r²SCAN predicts that the 193Ir Mössbauer spectrum of VMnIr6 (P4/mmm) has an average isomer shift relative to Ir metal of 0.60 mm/s.

r²SCAN predicts that Pt5Co4Fe (Pmmm) has a magnetic moment of 1.3 μ_B/atom.

r²SCAN gives Al3NiLa3Si2 (P-62m) a g(E_F) of 0.46 per eV per atom.

r2SCAN + SOC gives Pt3Ni3Cr2 (Pmmm) a magnetic anisotropy energy density of 4.08 MJ/m³, a magnetic anisotropy ΔE of 0.67 meV per magnetic atom, an anisotropy field of 20 T, a dimensionless magnetic hardness (κ) of 4.41, a theoretical maximum energy product of 52 kJ/m³ and a μ₀M_spin of 0.51 T.